{"compound": "Σ3(112) Mo GB with N inserted in cavity 1", "method": "LDA (VASP, on a learned potential's structure)", "E_seg per defect [eV]": -1.69, "interfacial energy of the grain boundary [J/m²]": -1.66}
{"compound": "Ge hopping along Si⁰-Ge(for Si¹⁺)-O at a Si(110)/SiO2 interface, model D (entry 50: Si-Si 2.33 Å, Si-O-Si 149°)", "method": "PET-MAD (a learned potential)", "ΔE of the hop [eV]": -0.000122, "migration energy [eV]": 1.91}
{"compound": "gallium dopant replacing silicon at site 4 of atomic plane 4 (coordinated by 4 Si) at the interface between silicon and amorphous Ti0.50Si0.50, sample 9", "method": "r2SCAN", "dopant-induced volume change ΔV [Å^3]": 0.00712, "energy remaining after the dopant is removed [eV]": 0.00095, "absolute residual volume change after dopant removal [Å^3]": 0.14}
{"compound": "substitutional Sb on Si site 13 (5 Ti and 4 Si neighbors) in the film of the amorphous Ti0.33Si0.67/Si contact (sample 4)", "method": "a tunnelling model on HSE06 with spin–orbit coupling", "log₁₀[ρ_c/(Ω cm²)]": -8.98}
{"compound": "Σ5(310) grain boundary of W doped interstitially with O at site 1", "method": "r2SCAN (our DFT code, relaxing)", "E_seg per defect [eV]": -3.48, "interfacial energy of the grain boundary [J/m²]": -1.10, "excess free volume [Å]": 0.567, "grain boundary specific resistivity [fΩ m²]": 2.275}
{"compound": "indium dopant replacing silicon at site 4 of atomic plane 2 (coordinated by 4 Si) at the interface between silicon and amorphous Ti0.33Si0.67, sample 3", "method": "r2SCAN (VASP, relaxed)", "dopant segregation energy referenced to the bulk [eV]": -1.04, "change in n-type Schottky barrier height [eV]": 0.313, "dopant-induced volume change ΔV [Å^3]": 3.94}
{"compound": "(31-40) ruthenium grain boundary", "method": "LDA (CP2K, unrelaxed, minimal basis)", "grain boundary specific resistivity [fΩ m²]": 0.504}
{"compound": "Co Σ27(115) with H_i at sites 1 and 3 and P_Co at the tight GB site", "method": "r2SCAN (VASP)", "E_seg per defect [eV]": -0.275, "interfacial energy of the grain boundary [J/m²]": 0.329}
{"compound": "Zn migration along the Si³⁺–O–Si⁴⁺ bridge at the Si(001)/SiO2 interface (model B, across site 1, ∠Si–O–Si = 123°) under +1.4% strain", "method": "PET-MAD (a learned potential)", "ΔE of the hop [eV]": -0.531, "migration energy [eV]": 0.583}
{"compound": "SiCl2 insertion into H3Si-Cl", "method": "CCSD(T) at the basis limit", "E_bind of the complex [kJ/mol]": 14.97, "insertion activation energy ΔE‡ [kJ/mol]": 49.36, "energy of reaction [kJ/mol]": -146.61}
{"compound": "Σ27(115) copper grain boundary with chlorine replacing the host atom at the spacious site", "method": "PET-MAD (a learned potential)", "E_seg per defect [eV]": -0.734, "interfacial energy of the grain boundary [J/m²]": 0.0686, "excess free volume [Å]": 1.43}
{"compound": "substitutional phosphorus impurity at the a-Ti0.50(Si,Ge)0.50-on-Si0.5Ge0.5 contact (sample 4, atomic plane 2, Si site 1, first shell of 3 Ge and 1 Si)", "method": "a tunnelling model on r2SCAN (VASP, relaxed, force limit: 0.01)", "log₁₀[ρ_c/(Ω cm²)]": -9.23}